Simulation summary

| compound | system | method | remark | pairing energy (energy cost of separating the pair) for Ga_Si[0] + Hf_Si[0] ⇌ (Ga_Si-Hf_Si)[0] [eV] |
|---|---|---|---|---|
| low quartz (silica) | Ga_Si-Hf_Si pair | DFT-HSE06 | Ga_Si–Hf_Si(0) has rearranged away from the named sites | 0.35 |